First-principles data

LaRhPb3 [I4mm] by r2SCAN-L => density of states within about 0.2 eV of the Fermi level 0.404 states/eV per atom
D019 WIr3 [P6_3/mmc] by TPSS (remark: doubtful) => density of states within about 0.2 eV of the Fermi level 0.607 states/eV per atom
K6Zn3O [C2/m], in the unit cell of K6Hg3O by GGA-PBEsol => density of states within about 0.2 eV of the Fermi level 0.439 states/eV per atom
CaLaRhCo [Amm2] by PBEsol+SOC => density of states within about 0.2 eV of the Fermi level 0.825 states/eV per atom, largest spin moment on one atom 0.703 μB, largest orbital moment on one atom, in size 0.065 μB
Sc3As2Se [Immm] by HSE => density of states within about 0.2 eV of the Fermi level 0.245 states/eV per atom
AgCu2Al [P4/mmm] by MS-B86bl => density of states within about 0.2 eV of the Fermi level 0.278 states/eV per atom, mean Fermi velocity 10.87 10⁵ m/s
Ir2Ag5 [C2/m] by HSEsol+SOC => density of states within about 0.2 eV of the Fermi level 0.434 states/eV per atom
Pd2PtAu [P4/mmm], in the unit cell of Pd2CoAu by GGA-PBEsol => density of states within about 0.2 eV of the Fermi level 1.423 states/eV per atom, mean Fermi velocity 3.024 10⁵ m/s